| crystal | symmetry | method | remark | enthalpy of formation [eV per atom] |
|---|---|---|---|---|
| triclinic ordered SnPbSe0.25S0.25Te1.5 | P-1, No. 2 | MS1 | doubtful: it includes the strain energy of another functional's geometry | -0.3 |